Q: What does PBE give for ordered Mg₀.₇₅Zn₀.₂₅O(112̄0) surface [R3̄m] (film thickness 7.5 Å) (remark: doubtful: it includes the strain energy of another functional's geometry)?
A: The surface energy γ is 2.11 J/m².

Q: What does PBE give for ordered GaP₀.₅As₀.₅(112̄0) surface [R3m] (film thickness 9.7 Å)?
A: The calculated band gap Eg is 0.83 eV.
In the lab, bulk GaP0.5As0.5 (alloy, F-43m) shows a band gap of 2.05 eV.

Task: estimate the r²SCAN+D3(BJ) result for TiPtSe₂Te₂ [Pm].
Answer: lattice parameter along the a axis 6.219 Å, unit-cell parameter b 3.742 Å, c-axis length 6.256 Å, calculated density 7.483 g cm⁻³, mean nearest-neighbor separation 2.572 Å and angle between the a and c axes of the conventional cell 90.03 deg

Q: What does PBEsol give for Hg substituting for Au in Li2AuCd [Fm-3m] (25% Hg) (remark: doubtful)?
A: The N(E) within ~0.4 eV of EF is 0.328 states/eV per atom.

Task: estimate the PBEsol result for a (111) slab of PbF₂ (lead(II) fluoride) [Fm3̄m] (film thickness 13.6 Å).
Answer: electron affinity χ 2.39 eV

Q: What does PET-OMAD-S (machine-learned potential) give for ordered In₀.₃₇₅Al₀.₁₂₅Ga₀.₅As [Pm]?
A: The Hill shear modulus is 30.10 GPa, the Young's modulus (Voigt–Reuss–Hill average) is 77.25 GPa, the frequency of the highest optical mode at Γ in the computed cell is 339.8 1/cm and the enthalpy of mixing ΔH_mix from the Amm2 end members In₃Ga₅As₈ and In₃Al₅As₈ is 0.248 meV atom⁻¹.

Q: What does LDA give for the (10-10) surface of wurtzite MgO [P63mc] (5.7 Å film)?
A: The electron affinity χ is 2.98 eV.
Measurements on MgO (Fm-3m) find an electron affinity of 1 eV.

Task: estimate the MS2 result for Sb incorporated on the Ge sublattice (Sb_{Ge}) (4-fold site) in Ge₂SiN₄ [R3m] (1/8 substitution).
Answer: calculated largest spacing between adjacent energy levels near the Fermi level 1.965 eV and calculated ε(lowest unoccupied) − ε(highest occupied) 0.000 eV

Q: What does LDA give for a two-dimensional (2D) nanosheet of ordered Hf₀.₅Ti₀.₅SSe [Cm] (1 ML) (remark: doubtful)?
A: The N(E) within ~0.2 eV of EF is 0.102 states/eV per atom.

Task: estimate the r2SCAN result for In incorporated on the Ti sublattice (In_{Ti}) (site 2 of 3) in TiSiC₂ [P3m1] (1/9 substitution) (remark: doubtful: it includes the strain energy of another functional's geometry).
Answer: substitutional energy 3.61 eV

Task: estimate the PBE result for Heusler LiAg2Sn [Fm-3m].
Answer: N(E) within ~0.2 eV of EF 0.226 states/eV per atom and average Fermi velocity 12.29 10⁵ m/s

Q: What does LDA give for Ge₃C(112̄0) surface [R3m] (film thickness 3.6 Å)?
A: The electron affinity χ is 4.35 eV.

Task: estimate the HSE06@PBE result for N incorporated on the O sublattice (N_{O}) (next to 3 Ga) in GaAlO₃ [Cm] (16.7% N substitution).
Answer: calculated ε(lowest unoccupied) − ε(highest occupied) 1.774 eV, net μ_spin per cell 1 μ_B and largest single-site spin moment (m_max) 0.294 μ_B

Task: estimate the PBE result for a neutral Al-on-Cl antisite in AlCl3 [R-3c] (32-atom cell, Cl-rich).
Answer: formation energy E_f 8.93 eV

Task: estimate the LDA result for WC-type molybdenum mononitride(112̄0) surface (film thickness 7.1 Å).
Answer: work function Φ 4.47 eV
Experimentally, MoN (phase not stated) has a work function of 5.33 eV (capacitor top electrode material).

Q: What does PBEsol give for a neutral vacancy on the Se sublattice (V_{Se}) (site 2 of 3) in a sheet of ordered BiSbSe₁.₅Te₁.₅ (supercell size: 20 atoms) (remark: doubtful)?
A: The ionization potential (IP) is 5.02 eV.

Q: What does r2SCAN give for Ga substituting for Ge (site 1 of 2) in HfZrGe2O8 [C2] (1 in 4)?
A: The lattice parameter along the a axis is 6.915 Å, the unit-cell parameter b is 10.52 Å, the c-axis length is 4.889 Å, the average bond length at the dopant site (4 nearest neighbors) is 1.860 Å and the relative variation of the volume per atom is 0.912 %.

Task: estimate the PBE result for orthorhombic magnesium silicon nitride(100) surface [Pna2₁] (film thickness 10.6 Å).
Answer: ionization potential (IP) 4.77 eV

Task: estimate the PBEsol result for Al5P2As3 [Imm2].
Answer: lattice parameter along the a axis 3.959 Å, unit-cell parameter b 19.78 Å and c-axis length 5.591 Å

Task: estimate the r2SCAN result for a neutral vacancy on the Si sublattice (V_{Si}) (site 3 of 5) in ordered Si₂.₅Ge₀.₅C₂ [Cm] (supercell size: 30 atoms).
Answer: mean radial displacement of the defect's first coordination shell (positive outward) 0.280 Å and greatest distance moved by any host atom 0.371 Å

Q: What does SevenNet-0+D3(BJ) (machine-learned potential) give for a neutral vacancy on the Ba sublattice (V_{Ba}) in Ba₂TiSnO₆ [Fm3̄m] (30-atom simulation cell, with respect to the elemental phases)?
A: The formation energy E_f is 9.00 eV.

Task: estimate the WC result for the (11-20) surface of MgCdTe2 [P3m1] (6.9 Å film).
Answer: electron affinity χ 3.14 eV

Task: estimate the PBE result for MgZn₅O₆ [P31m].
Answer: compression modulus 127 GPa

Q: What does LAK give for S incorporated on the P sublattice (S_{P}) in AlP (aluminum phosphide) [Imm2] (1-in-16 doping, with -1% equibiaxial strain parallel to (110)) (remark: doubtful: it includes the strain energy of another functional's geometry)?
A: The substitutional energy is 0.67 eV.